compound; system; theory; result
α-cristobalite SiO2(101) with 4.9 single silanols per nm²; "reaction O-GeH3* + O3 → O-GeH2(OOOH)* (oxidant's insertion; following O-H* + Ge2H6 → O-GeH3* + GeH4; the grafted Ge is bonded to one O of the surface; GeH3 = germyl), 1.63 nm² cell"; r²SCAN+rVV10; "Ge-O distance at the transition state (a bond that the reaction forms) 3.55 Å; H-O distance at the transition state (a bond that the reaction forms) 1.55 Å; Ge-H distance at the transition state (a bond that the reaction breaks) 1.61 Å; lower bound on the transition state's imaginary frequency 269 cm-1"
hydrogen-terminated silicon (111) with one Si-H bond per top-layer atom; etch step (*Si)GeH2Cl + H2O(g) → *SiH + GeH2Cl(OH)(g) (H2O breaking the last Ge-Si back bond), 1.15 nm² cell; r²SCAN+rVV10; "Ge-O distance at the transition state (a bond that the reaction forms) 1.94 Å; Si-H distance at the transition state (a bond that the reaction forms) 2.06 Å; O-H distance at the transition state (a bond that the reaction breaks) 1.08 Å; Ge-Si distance at the transition state (a bond that the reaction breaks) 3.09 Å; lower bound on the transition state's imaginary frequency 240 cm-1"